| Compound | Symmetry | Case | Method | Formation energy ΔEf with the Fermi level at the center of the bandgap [eV] |
|---|---|---|---|---|
| rhombohedral KP₃Zn₄ | No. 166 | Sm at the Zn position (Sm_Zn), growth environment most conducive to this defect, lattice site 6c (0, 0, 0.2) | r2SCAN with HSE06 band edges | 1.63 |
| CdIn2GeAs4 | I-42m | Cd on In's site, in the growth that favours it most | r2SCAN+rVV10 with HSE06 band edges | 0.41 |
| monoclinic Al₇InN₈ | No. 8 | interstitial N (Nᵢ), at the chemical potentials of the host's decomposition phases | r2SCAN with HSE06 band edges | 4.11 |
| tetragonal Ag₂BeS₄Si | No. 82 | Ag vacancy (V_Ag), growth environment most conducive to this defect, lattice site 2c (0, 0.5, 0.25) | r2SCAN with HSE06 band edges | -0.29 |